Simulation summary

- amorphous Al2O3 surface with OH at an areal density of 7.2 nm⁻², I atom (bonded to Si) of intact adsorbed SiI4, adsorption density 0.90 nm⁻²: r2SCAN ΔSCF on r2SCAN+rVV10 geometries (remark: its lab check passed, but had no case like this; one small patch, and a learned potential made the glass; the surface is metastable, as it has a lower form; at best metastable, as a reacted form is lower) E_B(I 3d5/2) (adsorbate-free surface E_vac = 0, calibrated to one experimental line) 623.48 eV